C4H9PO4S (space group Pc) (+1% uniaxial strain along [001]) was studied in MACE-MPA-0+D3(BJ) (machine-learned potential), where its cell volume per atom equals 11.3 Å³ per atom.